Simulation summary

We ran PBEsol on Fe2RuAl3 (P4/mmm) (remark: doubtful: it relaxed to a cell whose proportions differ from the given one's by over 8%) and found that its formation enthalpy is -0.44 eV/atom. When Ta4CrFe3 (I4/mmm) (ordered, space group I4/mmm, 42% unlike pairs) is calculated with r2SCAN (remark: doubtful), the formation enthalpy is -0.01 eV/atom. We ran TM on Mg2ScWO6 (C2/m) (remark: doubtful: it includes the strain energy of another functional's geometry) and found that its formation enthalpy is -2.61 eV/atom. We ran HSE06 on Cu2InSeS2 (Cc) (remark: doubtful: it includes the strain energy of another functional's geometry) and found that its formation enthalpy is -0.43 eV/atom. When YAu3B2 (P6/mmm) is calculated with HSE06, the formation enthalpy is 0.19 eV/atom. We ran WC on PbAl2ZrO6 (R32) (remark: doubtful: it includes the strain energy of another functional's geometry) and found that its formation enthalpy is -2.71 eV/atom. When Co3As (Pm-3n) is calculated with MS-PBEl, the formation enthalpy is 0.02 eV/atom. We ran r2SCAN on Mo4NiGaC2 (P-6m2) and found that its formation enthalpy is -0.01 eV/atom. We ran MACE-MPA-0 (machine-learned potential) on HfAlS2 (R-3m) and found that its formation enthalpy is -0.96 eV/atom. When Pt2Zr2O (P4/mmm) is calculated with SCAN (remark: doubtful: it includes the strain energy of another functional's geometry), the formation enthalpy is -1.34 eV/atom. When Co6InO8 (Fm-3m) is calculated with r2SCAN, the formation enthalpy is -1.11 eV/atom. We ran PBEsol on Zr2NiRu (Pmc21) and found that its formation enthalpy is -0.46 eV/atom.